Formula  Space group  Functional  Result
L12 AlCu3  Pm-3m, no. 221  DFT-r2SCAN  rms displacement along one axis at 298 K (Cu) 0.083 Å; rms displacement along one axis at 298 K (Al) 0.080 Å
InMoO4  C2/c, no. 15  r2SCAN+U  rms displacement along one axis at 298 K (In) 0.073 Å; rms displacement along one axis at 298 K (Mo) 0.063 Å; rms displacement along one axis at 298 K (O) 0.083 Å
Ba2F6OTi  Cc, no. 9  DFT-r2SCAN  rms displacement along one axis at 298 K (Ba) 0.095 Å; rms displacement along one axis at 298 K (Ti) 0.082 Å; rms displacement along one axis at 298 K (O) 0.115 Å; rms displacement along one axis at 298 K (F) 0.119 Å
euclase (AlBeHO5Si)  -  DFT-r2SCAN  rms displacement along one axis at 298 K (Be) 0.070 Å; rms displacement along one axis at 298 K (Al) 0.059 Å; rms displacement along one axis at 298 K (H) 0.157 Å; rms displacement along one axis at 298 K (Si) 0.052 Å; rms displacement along one axis at 298 K (O) 0.068 Å
Sr2CoGe2O7  P-421m  r2SCAN+U  rms displacement along one axis at 298 K (Sr) 0.101 Å; rms displacement along one axis at 298 K (Co) 0.088 Å; rms displacement along one axis at 298 K (Ge) 0.079 Å; rms displacement along one axis at 298 K (O) 0.114 Å
Ba2GeO4  P2_1/c, no. 14  DFT-r2SCAN  rms displacement along one axis at 298 K (Ba) 0.098 Å; rms displacement along one axis at 298 K (Ge) 0.077 Å; rms displacement along one axis at 298 K (O) 0.123 Å
AlMo2NaO8  C2/c, no. 15  DFT-r2SCAN  rms displacement along one axis at 298 K (Na) 0.147 Å; rms displacement along one axis at 298 K (Al) 0.086 Å; rms displacement along one axis at 298 K (Mo) 0.086 Å; rms displacement along one axis at 298 K (O) 0.120 Å
ordered NiGe0.25Si0.75  P2_1/m, no. 11  DFT-r2SCAN  rms displacement along one axis at 298 K (Ni) 0.069 Å; rms displacement along one axis at 298 K (Ge) 0.069 Å; rms displacement along one axis at 298 K (Si) 0.072 Å
krausite (KFe(SO4)2·H2O)  -  r2SCAN+U  rms displacement along one axis at 298 K (K) 0.143 Å; rms displacement along one axis at 298 K (Fe) 0.097 Å; rms displacement along one axis at 298 K (H) 0.235 Å; rms displacement along one axis at 298 K (S) 0.099 Å; rms displacement along one axis at 298 K (O) 0.134 Å
CaCrP2O7  P-1  r2SCAN+U  rms displacement along one axis at 298 K (Ca) 0.097 Å; rms displacement along one axis at 298 K (Cr) 0.083 Å; rms displacement along one axis at 298 K (P) 0.073 Å; rms displacement along one axis at 298 K (O) 0.097 Å
BiS3Y  P2_1/m, no. 11  r2SCAN+rVV10  rms displacement along one axis at 298 K (Y) 0.100 Å; rms displacement along one axis at 298 K (Bi) 0.107 Å; rms displacement along one axis at 298 K (S) 0.104 Å
MgO2  Pa-3  DFT-r2SCAN  rms displacement along one axis at 298 K (Mg) 0.068 Å; rms displacement along one axis at 298 K (O) 0.070 Å